Simulation summary

Si3Ge (P-4m2) with V on 2.08% of the Si sites (7.5×10²⁰ cm⁻³), ordered alloy, periodic array of neutral dopants, site beside 2 Si and 2 Ge, at the undoped r2SCAN lattice, site symmetry mm2, no spin-orbit coupling / r2SCAN (remark: not checked against measurements; another form is close in energy, and other methods may prefer it) / mean energy of the majority-spin V d level in the conduction band relative to the VBM 1.20 eV / minimum energy of the spin-majority V d level in the CB, measured from the valence band maximum 0.93 eV / majority-spin V d CB resonance, upper edge above Ev 1.65 eV / filling of the majority-spin V d level in the conduction band 0.0 % / vanadium share of the majority-spin V d band in the conduction band 44 %